Calculated properties

formula; method; magnetization M [μB/atom]
rhombohedral lanthanum tungsten nitride; DFT (r2SCAN); 0.00